First-principles data

SiCl3I* dissociation to SiCl3* + I* on the Ti5Si3(0001) surface exposing both Si and Ti / rev-vdW-DF2 (remark: not checked against measurements; the program warned about an electronic state) / reaction energy with each species adsorbed separately: -2.48 eV
divanadium nitride in P-31m, vacancy-assisted Li migration, substitutional on the V site, paired with a V vacancy, chemical potentials limited by the elemental phases or spontaneous vacancy formation, competing compounds neglected / r²SCAN (remark: this method missed its lab check; a structure wasn't relaxed in its final electronic state; diffusion in real samples may be far faster) / Q with thermal equilibrium vacancies (V-rich limit): 5.21 eV / Q with thermal equilibrium vacancies (N-rich limit): 3.57 eV
In-Ga-Zn oxide (amorphous, 5:1:6 metal atomic ratio), O atom (bonded to 1 In and 3 Zn; 3.44 Å from the defect) at an O vacancy (charge 0; the missing O was bonded to 2 In and 1 Ga; nearest metals In at 1.6 Å, Ga at 1.7 Å, In at 2.4 Å, Zn at 3.3 Å and In at 3.6 Å) / LAK on r2SCAN geometries (remark: such values missed their lab check; a learned potential made the glass; it may ionize in a larger cell) / ¹⁷O NMR quadrupolar coupling parameter C_Q: -3.14 MHz
β-Si3N4(0001) slab with 6.0 F and 6.0 NH per nm² on its surface, Al atom (bonded to 2 C and Cl, and to F of the surface) of intact adsorbed AlMe2Cl, coverage = 0.67/nm2 / r2SCAN ΔSCF on r2SCAN+rVV10 geometries (remark: its lab check passed, but had no case like this; its calibration, in a metal, may not carry over) / Al 2p3/2 core-level binding energy (CLBE, from the surface's pre-adsorption vacuum level, aligned to one measured peak): 79.08 eV
baddeleyite-type hafnium dioxide, C(O)–Ti(Hf) complex, charge +1, spin 1/2, on the O site with 3 Hf at a mean 2.08 Å, about C1 symmetry, nucleus: Ti with 1 C at 1.96 Å and 6 O at 1.99 to 2.23 Å, part of the defect, 1.96 Å from the atom with the most spin / DD-PBE0 on HSE06 geometries (remark: this charge is never the stable one) / integrated spin magnetization in the atom's Voronoi volume: 0.091 electrons
wurtzite AlN in P63mc, interstitial O, net spin 0 μB at charge 0 and 1 μB at charge -1 / HISS (remark: one charge is never the lowest (negative U); the carrier changes its orbital on the way; one vibration describes it poorly; such barriers missed their lab check, and real ones can be far lower) / hole capture barrier Eb (classical, CCD, initial charge state q = -1): 0.76 eV
β-ZrF4(-111), reaction ZrI3* + F* → Zr vacancy + ZrFI3(g) at a top Zr atom (originally bonded to 6 F), 1.80 nm² cell / ωB97M-V//r2SCAN+rVV10 (remark: not checked against measurements) / desorption energy of the etching product: 1.88 eV
4H-SiC in P63mc, P on C's site next to Sc on Si's site, 4H polytype, charge +1, spin 1/2, on the quasi-cubic site of C and the quasi-cubic site of Si, about Cs symmetry, nucleus: Sc with 4 C at 2.07 to 2.37 Å and 1 P at 2.43 Å, part of the defect, 2.14 Å from the atom with the most spin / DD-PBE0 on HSE06 geometries (remark: transition-metal guests' couplings missed their lab check) / a_iso(⁴⁵Sc): 26.2 MHz / ⁴⁵Sc dipolar hyperfine coupling constant T (A∥ = a_iso + 2T): 31.0 MHz
amorphous Ni60Nb40 with one Nb atom replaced by Sn, mean across local environments, one per site / r²SCAN (remark: this method missed its lab check; a learned potential made the glass; only 1 site gave a value; sites were chosen for an easy hop of the host's atom) / ΔEa vs Nb self-diffusion, vacancy hop (barrier difference − binding): -0.33 eV
anatase TiO2(001) following replacement of oxygen by chlorine on the bare surface, 7.0 O/nm² removed and 2 Cl added per O, A = 1.28 nm² per surface cell / r2SCAN+rVV10 (remark: a rebuilt layer, which a real surface needn't reach; the starting surface has a lower form) / mean net atomic charge (Bader) of added Cl with 1 Ti neighbors: -0.53 e / mean Cl-Ti bond distance for added Cl coordinated to 1 Ti: 2.191 Å
bare a-Al2O3 surface, Ru atom (bonded to 10 C, and to Al of the surface) of intact adsorbed RuCp2, coverage = 0.90/nm2 / PBEsol ΔSCF on r2SCAN+rVV10 geometries (remark: its lab check passed, but had no case like this; one small patch, and a learned potential made the glass; its calibration, in a metal, may not carry over; a bond of the surface opens; less sure for a transition metal in a compound) / Ru 3d5/2 core-level binding energy (CLBE, from the surface's pre-adsorption vacuum level, aligned to one measured peak): 287.81 eV
cubic rocksalt (B1) ZnO doped with silicon on 2.08% of the cation sites, charge-balanced by vacancies on 2.08% of the cation sites, zero pressure, one Zn46SiO48 SQS / GGA-PBEsol (remark: the same calculation in r2SCAN+rVV10 missed its lab check) / total energy relative to the wurtzite structure: 189.1 meV per formula unit
BaZrO3 in the perovskite structure with 1 Ga and 1 F substituting for Zr and O, respectively, per 8 f.u., lowest-energy configuration found, zero stress, space group P4, pseudocubic axes with a ≤ b ≤ c / PBEsol on r2SCAN+rVV10 geometries (remark: not checked against measurements) / average Born effective charge of Ga along the a axis: 4.05 e / average Born effective charge of Ga along the b axis: 4.05 e / average c-axis Born charge of gallium: 3.29 e / average Born effective charge of O along the a axis: -2.90 e / average Born effective charge of O along the b axis: -2.90 e / average c-axis Born charge of oxygen: -2.79 e
In-Ga-Zn oxide (amorphous, 2:1:3 metal atomic ratio), O atom (bonded to 1 In, 1 Ga and 2 Zn; 2.82 Å from the defect) at interstitial H (charge -1; as H on metal; nearest metals Zn at 1.7 Å, Zn at 1.7 Å, Zn at 2.5 Å, Zn at 2.7 Å and In at 3.0 Å) / r²SCAN (remark: such values missed their lab check; a learned potential made the glass; usually not the lowest form at this charge; includes a lasting rearrangement of the glass) / ¹⁷O NMR quadrupolar coupling parameter C_Q: 1.84 MHz / asymmetry ηQ of the quadrupole coupling tensor: 0.35
β-Ga2O3 in C2/m, Ti on Ga's site next to a vacancy of O, on the Ga site with 6 O neighbours at a mean 2.00 Å and the O site with 3 Ga neighbours at a mean 1.87 Å, net spin 0 μB at charge +1 and 1 μB at charge 0 / HISS (remark: the pair isn't bound at some charges; from an extrapolated curve; such barriers missed their lab check, and real ones can be far lower) / classical electron capture barrier at charge +1 from the configuration coordinate diagram: 0.06 eV
titanium mononitride in Fm-3m, cleavage fracture on a (100) plane decorated with Cr_Ti substitutional defects, Cr coverage 2.79 nm⁻², i.e. 1 per 4 surface primitive cells, neutral supercell, 2.12 Å interplanar spacing at the cut, both fracture faces terminated by Ti and N / r²SCAN / unrelaxed separation energy at an opening displacement of 0.25 Å: 0.475 J m⁻² / unrelaxed separation energy at an opening displacement of 0.37 Å: 0.847 J m⁻² / unrelaxed separation energy at an opening displacement of 0.45 Å: 1.102 J m⁻² / unrelaxed separation energy at an opening displacement of 0.65 Å: 1.686 J m⁻² / unrelaxed separation energy at an opening displacement of 0.9 Å: 2.243 J m⁻² / unrelaxed separation energy at an opening displacement of 1.4 Å: 2.859 J m⁻²
iridium dioxide in P4_2/mnm, Ge(i) migration / RPBE on r2SCAN geometries (remark: not checked against measurements) / Em along [001]: 1.06 eV / upper bound on the migration barrier for three-dimensional diffusion: 1.60 eV / formation energy of the highest transition state for Ge migration, referenced to bulk Ge: 4.31 eV
clean TiC(100) surface, ordered monolayer of the thiol C4H10S (R-SH → RS* + ½ H2, R = butyl), 3.57 molecules/nm², 1 per cell / optB88-vdW on rev-vdW-DF2 geometries (remark: not checked against measurements; noisy by about 0.05 eV) / substrate workfunction (WF) before SAM deposition: 4.70 eV
α-cristobalite SiO2(101) surface with 4.9 single silanol groups per nm², C atom (in C10H10O3Y; bonded to H, 2 C and Y; C-C 1.40 Å, C-Y 2.64 Å) of the adsorbed product of the step O-Y(C5H5)2* + O3 → O-Y(C5H5)(C5H5O3)* (earlier: YCp3 binds at O-H and loses Cp as CpH), coverage = 0.61/nm2 / PBEsol ΔSCF on r2SCAN+rVV10 geometries (remark: not checked against measurements; the product may have lower forms) / core-level C 1s binding-energy shift (relative to C bonded to H, 2 C and Y in gaseous YCp3): 0.51 eV
Ga dangling bond with three N back-bonds and added SH near the Si3N4 interface on the polar faces of GaN, distance from interface 1 0.6 Å, within GaN, (0001) Ga-face in contact with Si3N4 / HSE (remark: one site in one model; a metastable level; a lower structure may be missing; the passivant also bonds to other atoms; a nearby site is lower; a lower state of another sort isn't counted; its depth differs with its charge; this method missed its lab check) / energy of the +2/+1 transition level relative to the valence-band edge of GaN: 1.23 eV
the reaction TiBr4* + SiI3* → TiBr3* + SiBrI3* on Si-terminated TiSi(210) (axes b < c < a) / r2SCAN+rVV10//rev-vdW-DF2 (remark: the same calculation in rev-vdW-DF2 missed its lab check; an adsorbate has partly split; close to its periodic image, so may depend on the cell's size) / activation energy Ea (reference: reactants adsorbed separately): 1.00 eV
Ru diffusion along the symmetrical [1-10] tilt boundary (Σ = 3, (111) boundary plane) in body-centred cubic Mo / r²SCAN (remark: this method missed its lab check) / segregation energy relative to the most stable site in bulk Mo (negative = favourable): -1.17 eV
cobalt disilicide in Fm-3m, vacancy-assisted Cr migration, substitutional on the Co site, paired with V_Co / PBEsol on r2SCAN geometries (remark: the same calculation in r2SCAN missed its lab check; an upper bound) / activation energy of diffusion at a fixed vacancy concentration: 1.21 eV
gaseous Sc(NH2)(NEtMe)2, name: amidobis(ethylmethylamido)scandium / PBE0-D3(BJ)//ωB97X-D3(BJ) (remark: not checked against measurements) / IE_v: 7.19 eV / adiabatic IP (cation undergoes rearrangement): 6.68 eV / AEA: 0.25 eV / negative-ion vertical detachment energy: 0.51 eV